With LC-ωPBE, we obtain for arsenopyrite-type RhP$_{2}$ a median energy of optical excitations of 8.681 eV. With DFT-PBEsol, we obtain for Co$_{2}$Pt$_{7}$ (No. 69) an electronic density of states near the Fermi level (within about 0.4 eV) of 1.115 states/eV per atom, a spin polarization near the Fermi level of -36.21 % and a largest single-site spin moment (m$_{max}$) of 2.073 μB. With DFT-HSE06, we obtain for the (010) surface of Mo$_{3}$Ag (No. 65) (6.5 Å film) a vacuum work function of 4.61 eV. Calculations on Ta$_{9}$Pd$_{26}$Si (No. 139) with MS-B86bl yield an electronic density of states near the Fermi level (within about 0.4 eV) of 0.388 states/eV per atom. With MACE-MPA-0 (machine-learned potential), we obtain for a Li$_{\mathrm{i}}^{0}$ center in LiYS$_{2}$ (No. 141) (32-atom cell, from the pure elements) a formation enthalpy of -0.34 eV. With DFT-r2SCAN, we obtain for a Ti$_{\mathrm{Sc}}$ center (12-fold site) in Sc$_{6}$Sn$_{2}$Si (No. 157) (1 in 18) an electronic density of states near the Fermi level (within about 0.4 eV) of 0.649 states/eV per atom, a spin polarization near the Fermi level of -10.47 %, a total magnetic moment per cell of 16.82 μB and a largest single-site spin moment (m$_{max}$) of 1.308 μB. With DFT-HSE06, we obtain for a V$_{\mathrm{Ag}}^{0}$ center (next to 5 Ag, 5 Al and 2 Y) in YAg$_{7}$Al$_{5}$ (No. 5) (26-atom cell) an electronic density of states near the Fermi level (within about 0.4 eV) of 0.278 states/eV per atom. Calculations on Sn substituting for In in Mg3Au2In (Pmc21) (1 in 4) with PET-OMat-S (machine-learned potential) yield an energy of substitution of 0.07 eV. With DFT-r2SCAN, we obtain for a V$_{\mathrm{Ir}}^{0}$ center (site 1 of 2) in BaLa$_{8}$Ir$_{4}$ (No. 2) (26-atom cell) an electronic density of states near the Fermi level (within about 0.4 eV) of 1.037 states/eV per atom. Calculations on the (110) surface of LiMgN (No. 216) (3.5 Å film) with sX-LDA yield an electron affinity of 2.25 eV. With HISS+SOC, we obtain for the (110) surface of CsBr$_{2}$ (No. 139) (10.3 Å film) a computed bandgap energy of 3.53 eV. Calculations on La substituting for Y in YFeC (P42/mmc) (1 in 8) with PBEsol+DMFT yield a highest long-lived on-site d-electron moment in the paramagnetic (PM) phase of 1.430 μB and a highest instantaneous on-site magnetic moment of the d electrons of 2.109 μB. With DFT-r2SCAN, we obtain for a V$_{\mathrm{Ga}}^{0}$ center in Ca$_{2}$GaBi$_{4}$ (No. 139) (28-atom cell) an avg. 1NN radial relaxation around the defect (+ outward, − inward) of -0.025 Å and a maximum atomic displacement in the host lattice of 0.037 Å. Calculations on the (010) surface of NiCuAl (No. 63) (17.6 Å film) with HSEsol yield a computed bandgap energy of 0.00 eV. Calculations on the (11$\bar{2}$0) surface of KLuO$_{2}$ (No. 194) (5.0 Å film) with optPBE-vdW yield an IP of 3.22 eV. Calculations on Ru$_{4}$Sb$_{3}$AsS$_{4}$ (No. 1) with DFT-HSE06 yield an average volume per atom of 17.6 A^3/atom. Calculations on Nb$_{3}$Fe (No. 123) with DFT-r2SCAN yield an electronic density of states near the Fermi level (within about 0.4 eV) of 0.971 states/eV per atom and a spin polarization near the Fermi level of -9.81 %. With DFT-HSE06, we obtain for the (110) surface of Rb$_{2}$HgO$_{2}$ (No. 139) (8.7 Å film) an IP of 4.70 eV. Calculations on a V$_{\mathrm{Si}}^{0}$ center in Y$_{2}$Pd$_{5}$Si$_{2}$ (No. 123) (36-atom cell) with DFT-PBEsol yield an electronic density of states near the Fermi level (within about 0.4 eV) of 0.376 states/eV per atom. Calculations on a neutral As vacancy in Ca2MgPAs (Cmc21) (30-atom cell, from the pure elements) with PBEsol+D3 (remark: doubtful: it includes the strain energy of another functional's geometry) yield a formation enthalpy of 3.98 eV. With DFT-PBEsol, we obtain for RuRh$_{8}$ (No. 139) an average volume per atom of 13.5 A^3/atom. With DFT-r2SCAN, we obtain for a neutral W vacancy (next to 2 Ti and 6 W) in TiW7 (Im-3m) (32-atom cell) an avg. 1NN radial relaxation around the defect (+ outward, − inward) of -0.047 Å and a maximum atomic displacement in the host lattice of 0.083 Å. Calculations on the (101) surface of ScPt$_{5}$Zn$_{4}$ (No. 123) (11.4 Å film) with DFT-r2SCAN yield a vacuum work function of 4.50 eV. With BLYP, we obtain for an O$_{\mathrm{i}}^{0}$ center in TlCdAsBr$_{6}$ (No. 149) (27-atom cell) a computed width of the largest electronic gap close to E$_{F}$ of 1.618 eV and a computed HOMO-LUMO energy gap ΔE$_{HL}$ of 1.618 eV. With r2SCAN+SOC, we obtain for the (100) surface of MoAl (No. 129) (4.8 Å film) a surface formation energy of 2.77 J m⁻². Calculations on the (110) surface of Zr$_{2}$Zn$_{3}$ (No. 43) (7.7 Å film) with DFT-r2SCAN yield a surface formation energy of 1.80 J m⁻². With MACE-MPA-0+D3(BJ) (machine-learned potential), we obtain for a neutral Ba vacancy in BaPb2I6 (R-3m) (36-atom cell, from the pure elements) a formation enthalpy of 6.78 eV. Calculations on an Au$_{\mathrm{Mo}}$ center (site 2 of 2) in MoN (No. 194) (1 in 16) with PET-OMat-S (machine-learned potential) yield an energy of substitution of 5.25 eV. With DFT-HSE06, we obtain for a neutral P-on-As antisite (site 1 of 2) in Sc6As3PS2 (C2/m) (36-atom cell) an electronic density of states near the Fermi level (within about 0.4 eV) of 0.247 states/eV per atom. Calculations on the (10-10) surface of Sc2GeS (R-3m) (5.4 Å film) with DFT-HSE06 (remark: doubtful: it includes the strain energy of another functional's geometry) yield a surface formation energy of 1.60 J m⁻². Calculations on Mn2Al5Ga (Cmmm) with DFT-PBEsol yield a formation energy of -0.18 eV per atom. With DFT-HSE06, we obtain for a H$_{\mathrm{i}}^{0}$ center in TiCu$_{3}$S$_{4}$ (No. 215) (32-atom cell, from the pure elements) (remark: doubtful: it includes the strain energy of another functional's geometry) a formation enthalpy of -0.40 eV.